Calculated properties

Calculations on Fm-3m Li2Te(110) on I41/a HfGeO4(112) with r2SCAN+rVV10 with HSE06 band edges yield a valence offset (film less substrate) of 2.34 eV and a conduction offset (film less substrate) of -0.98 eV.
With r2SCAN+rVV10 with HSE06 band edges, we obtain for orthorhombic sodium pentasulfide (110)/cubic zinc gallate (110) a valence offset (film less substrate) of 2.45 eV and a conduction offset (film less substrate) of 0.81 eV.